| Compound | Space group | Case | Functional | Remark | Result |
|---|---|---|---|---|---|
| hydroxyl-covered monoclinic HfO2(-111) with OH densities of 2.3 nm⁻² (terminal) and 2.3 nm⁻² (bridging) | - | surface O atom (bonded to H and Hf, and to Si of the adsorbate; donating an H bond to O; 0.2 Å above the adsorbate-free surface's top heavy atom) beside intact adsorbed SiI4, areal coverage of 0.76 per square nanometer | r²SCAN on r²SCAN+rVV10 geometries | partly dissociated, with a bond stretched by over 18%; at best metastable, as a reacted form is lower | ground-state q_Bader(O) -1.52 e; final-state Bader charge of O, including the core-hole charge -0.97 e |
| monoclinic ZrO2 | P21/c | C on O's site next to Ga on Zr's site, charge +1, on the O site with 3 Zr at 2.05 to 2.16 Å | r2SCAN | - | 2-atom average of the O net atomic charge (Bader) at 3.1 Å from the defect center -1.33 e; Q_O (Bader, single atom at r = 3.4 Å from the defect centre) -1.35 e; 2-atom average of the O net atomic charge (Bader) at 3.7 Å from the defect center -1.32 e; Q_Zr (Bader, single atom at r = 3.8 Å from the defect centre) 2.68 e; Q_O (Bader, single atom at r = 4.0 Å from the defect centre) -1.36 e; Q_Zr (Bader, single atom at r = 4.0 Å from the defect centre) 2.67 e |
| bare hexagonal La2O3(0001) | - | O atom (bonded to C; O-C 1.15 Å) of intact adsorbed Mo(CO)6, coverage 0.83 per nm² | r²SCAN on r²SCAN+rVV10 geometries | a bond of the surface opens | ground-state q_Bader(O) -1.15 e |
| OH-terminated α-Al2O3(1-102) with terminal and bridging OH densities of 4.1 and 4.1 nm⁻², respectively | - | surface O atom (bonded to 3 Al, and to Al of the adsorbate; 1.2 Å below the adsorbate-free surface's top heavy atom) beside reacted AlMe3 (split into C2H6Al (on Al and O) and CH3 (on Al)), areal coverage of 0.82 per square nanometer | r²SCAN on r²SCAN+rVV10 geometries | other products may be lower | ground-state q_Bader(O) -1.68 e; final-state Bader charge of O, including the core-hole charge -0.98 e |
| clean Pt(111) surface | - | O atom (in C12H9Co2O6; bonded to C; O-C 1.14 Å; one of 2 alike) of reacted dicobalt hexacarbonyl tert-butylacetylene (split into C12H9Co2O6 (on Pt) and H (on Pt)), areal coverage of 0.94 per square nanometer | r²SCAN on r²SCAN+rVV10 geometries | other products may be lower; a charge-transfer final state, so the main line may lie higher | final-state Bader charge of O, including the core-hole charge -0.69 e; extra electrons in the adsorbate's Bader volumes with the core hole relative to the ground state (overestimate of charge transfer) 0.94 |
| cubic yttrium oxide | - | Si_Y-v_O complex, charge -1, on the Y site with 6 O at 2.25 to 2.33 Å, atom: O with 1 Si at 1.73 Å and 3 Y at 2.38 to 2.42 Å, 1.7 Å from the defect | r2SCAN | - | O Bader charge q (ground state) -1.59 e; shift in the QTAIM atomic charge of O from its value in the defect-free crystal -0.12 e |
| single O atom inserted into amorphous Hf41Si11N48 | - | in one cell, at the highest saddle of the easiest endless path, with nearby atoms Si 1.90, Hf 2.02, Hf 2.15 Å away | r2SCAN | a learned potential made the glass | partial charge on oxygen from Bader analysis -1.44 e; estimated oxygen partial volume v_O 8.9 Å^3; maximum host-atom displacement (N atom) 0.67 Å |
| beta-Ga2O3 | C2/m | K on Ga's site, charge -2, on the Ga site with 6 O at 1.94 to 2.07 Å, atom: O with 2 Ga at 1.76 Å and 1 K at 2.29 Å, 2.3 Å from the defect | r2SCAN | - | O Bader charge q (ground state) -1.31 e; shift in the QTAIM atomic charge of O from its value in the defect-free crystal -0.01 e |
| ZnO(0001) (wurtzite, hydroxylated, 5.6 bridging OH/nm²) | - | surface O atom (bonded to Zn, and to C of the adsorbate; accepting an H bond from O; 0.7 Å above the adsorbate-free surface's top heavy atom) beside intact adsorbed Mo(CO)6, areal coverage of 0.92 per square nanometer | r²SCAN on r²SCAN+rVV10 geometries | the slab has an unscreened polarization field; a bond of the surface opens | ground-state q_Bader(O) -1.26 e; final-state Bader charge of O, including the core-hole charge -0.76 e |
| HZO | Pc, monoclinic | C_O-Y_Hf complex, polar o-phase, (001) planes stacked Hf/Zr/Hf/Zr, q = -1, O site with 2 × d(Hf–O) of 2.12–2.24 Å and 2 × d(Zr–O) of 2.15–2.26 Å | r2SCAN | - | Q_O (Bader, single atom at r = 3.4 Å from the defect centre) -1.33 e; Q_O (Bader, single atom at r = 3.6 Å from the defect centre) -1.33 e; Q_Zr (Bader, single atom at r = 5.0 Å from the defect centre) 2.66 e |
| hydroxylated (111) surface of bixbyite-type In2O3 with a bridging OH coverage of 3.4 nm⁻² | - | O atom (in C2H6InO; bonded to C and In; accepting an H bond from O) of the adsorbed product of the step O-InMe2* + H2O2 → O-InMe(OMe)* + H2O (earlier: InMe3 binds at O-H and loses Me as CH4), areal coverage of 0.56 per square nanometer | r²SCAN on r²SCAN+rVV10 geometries | the product may have lower forms | ground-state q_Bader(O) -1.21 e; final-state Bader charge of O, including the core-hole charge -0.71 e; extra electrons in the adsorbate's Bader volumes with the core hole relative to the ground state (overestimate of charge transfer) 0.19 |